Within r²SCAN, SrLaZn2Si2 (P-3m1, #164) is found to have a lattice parameter along the a axis of 4.235 Å, a c lattice constant of 8.950 Å, a mass density of 4.938 g/cm³ and an average distance from each atom to its closest neighbor of 2.731 Å.